At the r2SCAN ΔSCF on r2SCAN+rVV10 geometries level, a C atom (in C2H4O2; bonded to 2 O and C, and to C of the surface) of reacted acetic acid (turned into C3H7O2 (with CH3 from the slab, on Si)) on amorphous SiO2 with 2.1 OSiMe3 and 2.1 OH per nm² (coverage 0.69 per nm²) (remark: its lab check passed, but had no case like this; one small patch, and a learned potential made the glass; the surface is metastable, as it has a lower form; other products may be lower) shows a C 1s core ionization energy (relative to the vacuum level of the surface with no adsorbate, calibrated using one experimental peak) of 292.72 eV.

At the PBEsol ΔSCF on r2SCAN+rVV10 geometries level, a C atom (in C12H30HfN3; bonded to 2 H, N and C; one of 6 alike) of the adsorbed product of the step Si-H* + Hf(NEt2)4 → Si-Hf(NEt2)3* + HNEt2 on Si(100)-(2×1), with one H on each dimer atom (coverage 0.85 per nm²) (remark: its lab check passed, but had no case like this; the product may have lower forms) shows a C 1s core ionization energy (relative to the vacuum level of the surface with no adsorbate, calibrated using one experimental peak) of 290.77 eV.

According to RPBE ΔSCF on r2SCAN+rVV10 geometries, a C atom (bonded to 3 H and C) of intact adsorbed Pt(MeCp)Me3 on bare RuAl(110) (coverage 1.00 per nm²) (remark: its lab check passed, but had no case like this; partly dissociated, with a bond stretched by over 18%; at best metastable, as a reacted form is lower) has a C 1s BE (vs. EF, one-point calibration to experiment) of 284.69 eV.

At the RPBE ΔSCF on r2SCAN+rVV10 geometries level, a C atom (bonded to 2 H, C and Ru; one of 2 alike) of intact adsorbed tricarbonyl(2,3-dimethylbutadiene)ruthenium on bare TiN(100) (coverage 0.86 per nm²) (remark: its lab check passed, but had no case like this; the hole is probably overscreened in this small cell; a charge-transfer final state, so the main line may lie higher) shows a C 1s BE (vs. EF, one-point calibration to experiment) of 284.37 eV.